Within r²SCAN+rVV10, YSb (#194) is found to have a mass per unit volume of 5.75 g/cm³, an energy relative to competing phases of 82 meV per atom, an atomization energy per atom of 4.89 eV atom⁻¹ and a DOS(EF) of 0.11 per eV per atom. Experimentally, YSb (Fm-3m) has a density of 5.97 g/cm³ (298 K) and a cohesive energy of 911 kJ/mol (heats of formation).
Li2MgMnF6 (R3) was studied in PBE, where its mass per unit volume equals 3.12 g/cm³, its energy relative to competing phases equals 18 meV per atom and its atomization energy per atom equals 4.48 eV atom⁻¹.
Ni3Bi2Te2 (#167) was studied in r2SCAN, where its mass per unit volume equals 9.63 g/cm³, its energy relative to competing phases equals 162 meV per atom, its atomization energy per atom equals 3.26 eV atom⁻¹ and its DOS(EF) equals 0.36 per eV per atom.
LiCaF3 (#62) was studied in r²SCAN+rVV10, where its mass per unit volume equals 3.24 g/cm³, its energy relative to competing phases equals 28 meV per atom and its atomization energy per atom equals 5.13 eV atom⁻¹.
RbMn2HTe2 (#123) was studied in r²SCAN+rVV10, where its mass per unit volume equals 5.13 g/cm³ and its atomization energy per atom equals 3.18 eV atom⁻¹.
Zr2Ti3SiSb3 (#193) was studied in r²SCAN+rVV10, where its mass per unit volume equals 6.99 g/cm³, its energy relative to competing phases equals 94 meV per atom, its atomization energy per atom equals 5.13 eV atom⁻¹ and its DOS(EF) equals 0.50 per eV per atom.
Cs2AlF7 (#123) was studied in r2SCAN, where its mass per unit volume equals 4.18 g/cm³, its energy relative to competing phases equals 18 meV per atom and its atomization energy per atom equals 3.93 eV atom⁻¹.
CsRbFe2Te4 (#13) was studied in r²SCAN+rVV10, where its mass per unit volume equals 4.81 g/cm³, its energy relative to competing phases equals -2 meV per atom and its atomization energy per atom equals 3.33 eV atom⁻¹.